First-principles data

Crystal & Space group & Method & Remark & Formation energy from the elements [eV per atom] \\
\hline
Cu$_{2}$Ga$_{2}$SeTe$_{3}$ & No. 8 & PBEsol+D3(BJ) & doubtful: it includes the strain energy of another functional's geometry & -0.2 \\
Sb$_{4}$Se$_{3}$Te$_{3}$ & No. 71 & DFT (LDA) & doubtful: it includes the strain energy of another functional's geometry & 0.0 \\
Br$_{4}$NaTl$_{3}$ & No. 65 & DFT (PBEsol) & - & -1.1 \\
Cu$_{2}$InPd$_{3}$ & No. 65 & SevenNet-l3i5 (machine-learned potential) & doubtful: it relaxed to a cell whose proportions differ from the given one's by over 8% & -0.3 \\